Computed values

| compound | space group | case | functional | remark | result |
|---|---|---|---|---|---|
| Hf4GaAsN2 | P-6m2 | (11-20) surface, 6.6 Å film | DFT (r2SCAN) | - | surface energy 1.8 J/m2 |
| Ba2CuO4 | I4/mmm | Au on the Cu site (Au_Cu), 1 in 5 | hybrid DFT (HSE06) | doubtful: the cells may differ in a second way, such as a distortion that only some of them made, so their differences needn't come from the stated change | D(E) averaged from about 0.4 eV below to about 0.4 eV above E_F 0.094 states/eV per atom |
| Ti3Mo | Fm-3m | - | DFT (r2SCAN) | doubtful | average volume per atom 17 Å³ per atom |
| Au4Ga3Sb3 | P3m1 | Zn substituting for Au (site 3 of 4), 1 in 12 | DFT-PBEsol | - | D(E) averaged from about 0.4 eV below to about 0.4 eV above E_F 0.364 states/eV per atom |